Calculated properties

formula  case  theory  remark  gallium-69 contact hyperfine constant [MHz]  dipolar hyperfine coupling T(⁶⁹Ga) (A∥ = A_iso + 2T) [MHz]
wurtzite gallium(III) nitride  Al_{Ga}–Li_{Ga} pair, charge -1, spin 1/2, about C1 symmetry, nucleus: Ga with 4 N at 1.93 to 1.96 Å, 1.94 Å from the atom with the most spin, the lower in isotropic coupling's size of 2 such  r²SCAN on HSE06 geometries  the isotropic part lacks core polarization; in a test radical the isotropic part was over 25% off the all-electron value  -91.9  0.92